{"compound": "tetragonal ZrO₂:Y,V (P42/nmc, 6.25% Y and 6.25% V relative to all cations)", "system": "zero stress, one Zr₂₈Y₂V₂O₆₄ special quasirandom structure (SQS)", "method": "hybrid DFT (HSE06)", "remark": "not checked against measurements; the tetragonal cell is distorted, and is tetragonal only on average", "calculated band gap (counting any defect levels) [eV]": 4.27}